Simulation summary

* V$_2$Mn$_3$Ge$_2$ (R3m, #160): r²SCAN electron occupation of the 4p subshell per germanium atom 3.5, occupied Ge 4p band center relative to the Fermi level -3.60 eV
* Tl$_2$CaP$_4$O$_{12}$ (I$\bar{4}$, #82): r²SCAN electron occupation of the 2p subshell per oxygen atom 5.0, DOS-weighted average of E − E$_{VBM}$ over occupied O 2p states -3.23 eV
* Tl$_3$Sr$_2$PaTe$_6$ (C2/m, #12): r2SCAN+rVV10 electron occupation of the 6s subshell per thallium atom 1.9, DOS-weighted average of E − E$_{VBM}$ over occupied Tl 6s states -4.63 eV, electron occupation of the 6p subshell per thallium atom 1.1, electron occupation of the 6d subshell per protactinium atom 2.9, electron occupation of the 5f subshell per protactinium atom 1.7, DOS-weighted average of E − E$_{VBM}$ over occupied Pa 5f states -1.03 eV
* C$_{26}$H$_{16}$N$_6$ (P$\bar{1}$, #2): r2SCAN+rVV10 electron occupation of the 2p subshell per carbon atom 2.7, DOS-weighted average of E − E$_{VBM}$ over occupied C 2p states -4.42 eV, electron occupation of the 1s subshell per hydrogen atom 0.7, DOS-weighted average of E − E$_{VBM}$ over occupied H 1s states -5.08 eV, electron occupation of the 2p subshell per nitrogen atom 3.5, DOS-weighted average of E − E$_{VBM}$ over occupied N 2p states -3.13 eV